| crystal | space group | system | theory | remark | result |
|---|---|---|---|---|---|
| Al at the Σ7 symmetric tilt GB with (321) boundary plane and [-111] rotation axis in fcc Ir | - | Γ = 1/0.83 atoms/nm² | r2SCAN | only its sign was checked against measurements | Rice-Wang change in work of separation per solute atom, solute left in its as-cleaved position (negative if embrittling) -0.42 eV; ΔW_sep (solute at its as-cleaved surface site) -0.08 J/m2 |
| alpha-quartz GeO2 | - | S_{O} defect, net spin moment: 0 μB for charge +2, 1 μB for charge +1, metastable defect configuration for charge +1 | DD-r2SCAN | it has rearranged away from the named sites; the same atoms are lower as another defect; such barriers missed their lab check, and real ones can be far lower | Marcus barrier height for electron trapping at the defect with charge +2 0.41 eV; classical barrier for hole capture at charge state +1 (configuration-coordinate diagram) 1.54 eV; hole capture barrier from Marcus theory (initial charge state +1) 0.66 eV |
| Sc- and H-doped o-Hf0.5Zr0.5O2 (Pca2₁), Sc on 6.25% of cation sites and H on 3.12% of anion sites | - | zero external stress, one Hf15Zr15Sc2O62H2 SQS supercell, one domain, index 1 for the long axis and 3 for the polar axis, pointing along P relative to fluorite | r2SCAN | not checked against measurements | elastic stiffness constant C11 365 GPa; elastic stiffness constant C22 390 GPa; elastic stiffness constant C33 390 GPa; elastic stiffness constant C23 128 GPa; elastic stiffness constant C13 106 GPa; elastic stiffness constant C12 138 GPa |
| β-Si3N4(0001) with 6.0 Si-H and 6.0 NH per nm² | - | etch step (*N)2(*NH)SiH + HF(g) + NH3(g) → (*N)(*NH)SiHF + *NH + NH3(g) (HF breaking the Si-N back bond (to *N), with NH3 as the proton's relay), 1.50 nm² cell | transition-state theory on RPBE//r2SCAN+rVV10 | r2SCAN+rVV10 missed its lab check on barriers | log base 10 of the per-second reaction rate constant of the adsorbed species at 25 °C -9.6; log base 10 of the per-second reaction rate constant of the adsorbed species at 250 °C -0.9; log base 10 of the per-second reaction rate constant of the adsorbed species at 600 °C 3.8 |
| α-cristobalite SiO2(101) slab terminated by 2.4 Me3SiO and 2.4 OH groups per nm² of surface | - | C atom (in a molecule with no bond to the surface; bonded to 3 H and N; one of 4 alike) of intact adsorbed Hf(NEtMe)4, adsorbed at an areal density of 0.61/nm² | r2SCAN+rVV10 | one of several forms of this termination | shortest C-H bond distance 1.09 Å; max. C-H bond distance 1.10 Å; C–N bond length 1.45 Å; vertical position with respect to the top non-H surface atom prior to adsorption 3.0 Å |
| amorphous GeS2 | - | reaction S-S + CH3OH → S-OCH3 + H-S of one molecule with one S-S bond, at one 2.06 Å bond picked as typical, with the attacked S bonded to 1 S and 1 Ge, and the leaving S to 2 S at an angle of 107° to the bond | rev-vdW-DF2 on r2SCAN+rVV10 geometries | not checked against measurements; a learned potential made the glass | energy of the molecular precursor state relative to the gas-phase molecule plus the empty glass -0.48 eV |
| hydroxylated rutile-phase SnO2(110) with 4.7 on-top OH and 4.7 bridging OH per square nanometre | - | surface O atom (bonded to H and Sn, and to Ga of the adsorbate; donating an H bond to O; 0.1 Å above the adsorbate-free surface's top heavy atom) beside the adsorbed product of the step O-H* + GaEt3 → O-GaEt2* + C2H6, adsorbed at an areal density of 0.78/nm² | r2SCAN on r2SCAN+rVV10 geometries | the product may have lower forms | initial-state Bader charge of O (no core hole) -1.28 e; QTAIM charge of O in the presence of the core hole, including the hole's charge -0.84 e |
| bare Pd(111) surface | - | C atom (bonded to 2 H and 2 C; one of 2 alike) of intact adsorbed Ru(EtCp)2, adsorbed at an areal density of 0.95/nm² | RPBE ΔSCF on r2SCAN+rVV10 geometries | its lab check passed, but had no case like this; partly dissociated, with a bond stretched by over 18% | C 1s BE (vs. E_F, one-point calibration to experiment) 284.55 eV |
| monoclinic HfO2 | - | nearest-neighbor La_{Hf}–F_{O} pair, charge +1, spin 1/2, on the O site with 3 Hf at a mean 2.08 Å, about C1 symmetry, nucleus: O with 2 Hf at 2.04 to 2.11 Å, 1 O at 2.09 Å and 1 La at 2.35 Å, with the most spin | r2SCAN on HSE06 geometries | - | quadrupolar coupling constant χ of oxygen-17 -7.32 MHz; Voronoi atomic spin population ρ 0.457 electrons |
| gaseous Li(O2CH) | - | name: (formato)lithium | binary-encounter-Bethe (BEB) theory on G0W0 levels//ωB97X-D3(BJ) | not checked against measurements | electron energy at the peak of the ionisation cross section 86 eV |
| the reactant complex of the gas-phase abstraction SiH(N(CH3)2)3 + Br → SiH(N(CH2)(CH3))(N(CH3)2)2 + HBr | - | doublet | ωB97M-V//ωB97X-D3(BJ) | not checked against measurements | enthalpy relative to the separated reactants at 298 K -50.0 kJ mol⁻¹ |
| SiO2 on strained Si0.75Ge0.25(110), lattice-matched in-plane to Si | - | Si dangling bond (backed by three Si, a centre of the Pb family) with P in place of the Si near the interface, within Si0.75Ge0.25, 1.0 Å from interface no. 1 | r2SCAN | one site in one model; not checked against measurements | passivation reaction energy (negative if exothermic) exchanging atoms with black P and Si (Fermi level at mid-gap of Si0.75Ge0.25) -1.50 eV |
| amorphous ternary oxide containing indium and gallium in a mole ratio of 1 to 2 | - | O atom (neighbours Ga at 1.85 Å (which has 4 O), Ga at 1.92 Å (4 O), In at 2.11 Å (5 O); 2.26 Å from the defect) at an O vacancy (charge +2; the missing O was bonded to 1 In and 2 Ga; nearest metals Ga at 2.0 Å, Ga at 2.3 Å, In at 2.5 Å, Ga at 2.9 Å and Ga at 3.1 Å) | LAK with a full core hole on r2SCAN geometries | such values missed their lab check; a learned potential made the glass | ΔE_onset (O K-edge XAS, relative to the same atom without the defect) 0.20 eV; O K-edge XAS centroid shift vs. the same atom in the defect-free structure -0.65 eV |
| clean Si(001)-2×1 | - | band of the rock of CH3 bonded to Ge (mixed with the scissor of GeH2 bonded to C and Si; the lower in wavenumber of 2 such; one mode per cell) at the reacting site after the step GeH3CH3(g) → GeH2CH3* + H* (at the two atoms of one dimer (bare Si and bare Si)), 2.4 nm² cell | rev-vdW-DF2 | the product may have lower forms | ω_harm 796 cm⁻¹ |
| thermal ALD of RhSi on Si-terminated MnP-type RhSi(011) (b < a < c) using CpRh(CO)2 followed by Si2H6 | - | doses: 10 Pa for 2 s then 100 Pa for 10 s, with 5 s purges | a mean-field microkinetic model on r2SCAN+rVV10//rev-vdW-DF2 (worse than guessing on published processes) | this model missed its lab check; the model has no sink for the precursor's carbon, so any that stays limits growth; self-limited growth, with solid C favoured | net areal density of Rh atoms added per cycle at 400 °C 2.2 atoms/nm²; net areal density of Si atoms added per cycle at 400 °C 3.0 atoms/nm² |
| TiSi2 | Fddd, no. 70 | freestanding 2.98 nm (001) film, a < b < c, 14 atomic layers thick, ordered N adlayer on the top surface at 5.1 atoms/nm² | r2SCAN | this method missed its lab check on elements' work functions; magnetic here, unlike the bulk, perhaps spuriously | WF (avg. of top and bottom faces) 3.98 eV |